Computed values

* diamond cubic Si, substitutional iridium atom (Ir_Si), charge 0, spin 1/2, about C3v symmetry, nucleus: Ir with 4 Si at 2.31 to 2.34 Å, part of the defect and with the most spin: HSE06 (remark: transition-metal guests' couplings missed their lab check; the orbital term is left out, and may be large; the isotropic part lacks core polarization; in a test radical the isotropic part was over 25% off the all-electron value) axial ¹⁹³Ir hyperfine coupling b (A∥ = a + 2b) 26.8 MHz